Si substituting for C in Y2CH2 [P-3m1] (1 in 6) was studied in PBE, where its average DOS within approximately ±0.4 eV of the Fermi level equals 0.247 states/eV per atom.
Within r2SCAN, a neutral Hf vacancy in HfMoCN [P3m1] (36-atom cell) is found to have an average DOS within approximately ±0.4 eV of the Fermi level of 0.300 states/eV per atom.
A neutral Mo vacancy (V_Mo) (site 3 of 3) in TaMo3S8 [Pmm2] (24-site supercell) was studied in PBE+D3(BJ), where its average DOS within approximately ±0.4 eV of the Fermi level equals 0.259 states/eV per atom.
Within PBE, SiPb [P63mc] is found to have an average DOS within approximately ±0.4 eV of the Fermi level of 0.133 states/eV per atom.
Within PBE, a neutral O interstitial in Zr3O [P6322] (24-atom cell) is found to have an average DOS within approximately ±0.4 eV of the Fermi level of 0.610 states/eV per atom.
W7Mo [P-4m2] was studied in revPBE, where its average DOS within approximately ±0.4 eV of the Fermi level equals 0.474 states/eV per atom.
Within r2SCAN, C replacing N (C_N) (site 2 of 2) in TaNbN [P31m] (1-in-9 replacement) is found to have an average DOS within approximately ±0.4 eV of the Fermi level of 0.345 states/eV per atom.
Zr substituting for Hf (site 1 of 2) in Hf2VN3 [P-3m1] (25% Zr) was studied in MS2, where its average DOS within approximately ±0.4 eV of the Fermi level equals 0.464 states/eV per atom.